Simulation summary

Compound	Symmetry	System	Method	Remark	Result
reaction SiBr* → Br* + Si* on Si-terminated HfSi(210) (axes b < c < a)	-	-	rev-vdW-DF2	this method missed its lab check	barrier height from the adsorbed reactant to the transition state 0.10 eV
gas-phase dissociation OPh⁺ → Ph⁺ + O	-	parent molecule: phenoxyl radical	ωB97M-V//ωB97X-D3(BJ)	not checked against measurements	ΔE_diss(0 K) 5.02 eV
Ta adatom on free-standing 1L 1H-WSe₂ with a V_W + 3V_Se defect complex of adjacent sites, cut from the upper face	-	landing site when arriving from above	r²SCAN+rVV10	-	net Bader charge of Ta 1.23 e; local magnetic moment on the Ta atom from Hirshfeld partitioning 0.09 μ_B; total magnetic moment 1 μ_B; nearest-neighbour Ta–Se distance 2.56 Å; nearest-neighbour Ta–W distance 2.69 Å
W(110) (clean surface)	-	Cl atom (in Cl3Mo; bonded to Mo, and to 3 W of the surface) of the adsorbed product of the step MoCl4* → MoCl3* + Cl* (earlier: MoCl5 dissociates at its bond to Cl), coverage 0.88 × 10¹⁴ cm⁻²	r²SCAN on r²SCAN+rVV10 geometries	the product may have lower forms	Cl Bader charge (ground state) -0.65 e; Cl Bader charge (core-hole state, incl. hole charge) -0.15 e; change in adsorbate Bader electron population from the ground state to the core-hole state (overestimates electron transfer) 0.66
bare Ru(0001) slab	-	reaction [C5H6O2]H* + Hf(NEtMe)4 → [C5H6O2]Hf(NEtMe)3* + HNEtMe (Hf(NEtMe)4 = tetrakis(ethylmethylamido)hafnium) at a full inhibitor layer of acetylacetone (enol) (bound by Hacac → C5H7O2* + ½ H2; 2.5 per nm²), lateral cell area: 1.57 nm²	r²SCAN+rVV10	-	Bader charge of the reacting O atom at the transition state -1.25 e; Bader charge of the reacting H atom at the transition state 0.52 e; Bader charge of the reacting Hf atom at the transition state 2.38 e; Bader charge of the reacting N atom at the transition state -1.23 e
the reaction SiClF2* → SiClF* + F* on Si-terminated hexagonal MoSi2(10-11)	-	-	r²SCAN+rVV10//rev-vdW-DF2	the same calculation in rev-vdW-DF2 missed its lab check	barrier height from the adsorbed reactant to the transition state 0.02 eV
Ni3Sn	P63/mmc	-	DFT-r2SCAN	not checked against measurements	open-sheet share of the Fermi surface area 96 %; S_h,closed/S_FS (area ratio, closed hole pockets to total Fermi surface) 2 %; contribution of closed electron sheets to the total Fermi surface area 2 %
aqueous reaction Si(NH₂)₂(OH)-NHSiH₃ + H₂F₃⁻ (Si–N scission, SiN_x cluster model)	-	associative pathway, 3 additional explicit waters, etchant concentration 1 mol/L	LC-ωPBE-D3(BJ)/SMD//B3LYP-D4	this method missed its lab check	G_rel of the reactant complex (RC) at 25 °C, with the infinitely separated reactants set to zero -2.6 kJ mol⁻¹; activation free energy from the separated reactants to the first transition state (Si–F bond formation) at 25 °C 14.7 kJ mol⁻¹; relative free energy ΔG of the adduct IM1 at 25 °C (separated reactants taken as zero) -42.6 kJ mol⁻¹; free energy at 25 °C of the second activated complex (2 hydrogen transfers) relative to the sum of the individual reactant free energies -25.9 kJ mol⁻¹; ΔG of the second intermediate vs. separated reactants (adduct, 25 °C) -49.0 kJ mol⁻¹; free-energy change at 25 °C on going from the isolated reactants to the third transition state (formation of the Si-F bond) -7.9 kJ mol⁻¹
Br substituting for one Sc atom at a depth of 2.6 Å in Sc-terminated ScSi(010)	-	axes c < a < b, Br relaxes off the site	RPBE on rescaled rev-vdW-DF2 geometries	the same calculation in rev-vdW-DF2 missed its lab check on pure metals; run without spin, though it may be magnetic; reference state: run without spin, though it may be magnetic; reference state: metastable, as a structure with a displaced host atom lies lower	E_segr from a like site at 4.8 Å depth to this site (negative if exothermic) 0.06 eV
the gas-phase reaction Ta(NtBu)(NEtMe)3 → Ta(NtBu)H(NEtMe)2 + MeN=CHMe	-	-	r²SCAN-D4//PBE0-D3(BJ)	not checked against measurements	enthalpy of reaction at 298 K 165.9 kJ mol⁻¹
polar orthorhombic (Pca21) ZrO2 with Sc on 6.25% of the cation sites and compensating vacancies on 1.56% of the O sites	-	(111) film at -2% biaxial strain, one quasi-random Zr30Sc2O63 cell, single domain, axis 1 the long one and 3 along the polarization as counted from fluorite	DFT (LDA)	not checked against measurements	elastic stiffness constant C44 82 GPa; elastic stiffness constant C55 92 GPa; elastic stiffness constant C66 126 GPa
O vacancy in the interfacial region of orthorhombic Hf₀.₅Zr₀.₅O₂(100) on amorphous SiO₂	-	0.3 Å into the orthorhombic Hf0.5Zr0.5O2 from interface 1, total charge +2, reaction: H in the O vacancy + H on a nearby anion → the vacancy + H2	r²SCAN + transition-state theory with a kT/h prefactor	one path at one site in one model; an end point may not be fully relaxed; more than one step, with one saddle converged; not checked against measurements	common logarithm of the forward rate coefficient in s⁻¹, with zero-point correction, at 125 °C 9.9; common logarithm of the forward rate coefficient in s⁻¹, with zero-point correction, at 400 °C 11.3